Task: estimate the optB86b-vdW result for an antiparallel bilayer of MgCl2 in AbC AcB stacking (sites lettered from the bottom, anions in capitals) (remark: not checked against measurements).
Answer: valence band maximum with respect to the top-surface vacuum level -8.294 eV and CB edge position vs. top vacuum level -2.448 eV

Q: What does optB86b-vdW give for a bilayer of ZrSSe (Se-Zr-S from the bottom) on ZrSSe (S-Zr-Se from the bottom) in AbC BcA stacking (site letters run upward through the stack, cations lowercase and anions uppercase) (remark: not checked against measurements)?
A: The valence band maximum with respect to the top-surface vacuum level is -5.904 eV and the CB edge position vs. top vacuum level is -5.373 eV.

Task: estimate the HSE06 on r2SCAN+rVV10 geometries result for a GaSe monolayer on a polar single-layer CuBiP2Se6 substrate (√3×√3 overlayer rotated by 30° on a 1×1 polar layer strained to match it, the polar layer's out-of-plane polarization pointing away from GaSe, which sits on the face lacking Cu) (remark: not checked against measurements).
Answer: valence band maximum relative to the vacuum above (at 0.36 of the way from Γ to M in the supercell's folded zone) -6.155 eV, contribution of layer 1 from the bottom to the valence band maximum 34 %, contribution of layer 2 from the bottom to the valence band maximum 66 %, conduction band edge E_c at the supercell Γ point with respect to the vacuum above the slab -3.995 eV, contribution of layer 1 from the bottom to the conduction band minimum 97 % and contribution of layer 2 from the bottom to the conduction band minimum 3 %

Task: estimate the r2SCAN result for monolayer PbGeSSe in the SnS structure (Ge, Se above, Pb, S below) (structure relaxed starting from a polar configuration) (remark: not checked against measurements).
Answer: valence band maximum with respect to the top-surface vacuum level -5.144 eV and CB edge position vs. top vacuum level -3.743 eV

Task: estimate the r2SCAN+rVV10 result for a 6-layer stack of WSe2 in AbA BcB AbA CaC BcB CaC stacking (sites lettered from the bottom, anions in capitals) (remark: not checked against measurements).
Answer: valence band maximum at the Γ point with respect to the top-surface vacuum level -5.003 eV, contribution of layer 1 from the bottom to the valence band maximum 10 %, contribution of layer 2 from the bottom to the valence band maximum 40 %, contribution of layer 3 from the bottom to the valence band maximum 35 %, contribution of layer 4 from the bottom to the valence band maximum 13 % and contribution of layer 5 from the bottom to the valence band maximum 2 %

Task: estimate the optB86b-vdW result for an AlSe monolayer with the GaSe structure on polar monolayer Ga2Se3 with the α-In2Se3 structure ((1×1)/(1×1) supercell, polar-layer lattice strained to fit, out-of-plane dipole of the polar layer away from the GaSe-type AlSe on its sixfold side) (remark: not checked against measurements).
Answer: valence band maximum with respect to the top-surface vacuum level -5.858 eV and CB edge position vs. top vacuum level -4.883 eV

Q: What does rev-vdW-DF2 give for a Janus MoSSe homobilayer with atomic sequence Se-Mo-S-S-Mo-Se and stacking sequence AbA BcB from bottom to top (2 GPa out-of-plane compression, bottom-to-top site notation, anions capitalized) (remark: not checked against measurements)?
A: The valence band maximum with respect to the top-surface vacuum level is -4.721 eV and the CB edge position vs. top vacuum level is -3.987 eV.

Q: What does rev-vdW-DF2 with spin-orbit coupling give for a 0°-aligned CdBr2 van der Waals bilayer with no lateral offset (AbC AbC) (site letters run upward through the stack, cations lowercase and anions uppercase) (remark: not checked against measurements)?
A: The valence band maximum at the Γ point with respect to the top-surface vacuum level is -7.150 eV, the contribution of layer 1 from the bottom to the valence band maximum is 50 %, the contribution of layer 2 from the bottom to the valence band maximum is 50 %, the conduction band edge at Γ with respect to the vacuum level above the slab is -4.400 eV, the contribution of layer 1 from the bottom to the conduction band minimum is 50 % and the contribution of layer 2 from the bottom to the conduction band minimum is 50 %.

Task: estimate the rev-vdW-DF2 result for a bilayer of α-In2Se3-type Ga2Te3 (fourfold side down) in AbBcA BaAcB stacking (site letters run upward through the stack, cations lowercase and anions uppercase) (remark: not checked against measurements; rough, as the gap is nearly or fully closed; a layer's own planes slip at some shifts, so it may keep its form only by symmetry).
Answer: valence band maximum with respect to the top-surface vacuum level -5.275 eV and CB edge position vs. top vacuum level -5.341 eV

Q: What does r2SCAN+rVV10 give for a parallel bilayer of H-WTe2 on GaS in AbbA BcB stacking (sites lettered from the bottom, anions in capitals, strained to a common lattice) (remark: not checked against measurements)?
A: The valence-band maximum (VBM) at K vs. vacuum above the slab is -4.900 eV, the contribution of layer 1 from the bottom to the valence band maximum is 0.00 %, the contribution of layer 2 from the bottom to the valence band maximum is 100 %, the E_CBM(K) − E_vac (top side) is -3.791 eV, the contribution of layer 1 from the bottom to the conduction band minimum is 0.00 % and the contribution of layer 2 from the bottom to the conduction band minimum is 100 %.

Q: What does optB86b-vdW give for monolayer AlSe (GaSe type) on monolayer PtSe2, parallel-stacked, AbC BccB (stacking notation starts at the bottom, capitals mark anions, common in-plane lattice imposed on the layers) (remark: not checked against measurements)?
A: The valence band maximum with respect to the top-surface vacuum level is -5.519 eV and the CB edge position vs. top vacuum level is -4.317 eV.

Task: estimate the optB86b-vdW result for a vertically stacked bilayer of HfSSe over ZrS2 (HfSSe ordered Se-Hf-S from below) in AbC AbC stacking (stacking notation starts at the bottom, capitals mark anions, common in-plane lattice imposed on the layers) (remark: not checked against measurements).
Answer: valence band maximum with respect to the top-surface vacuum level -5.865 eV and CB edge position vs. top vacuum level -5.409 eV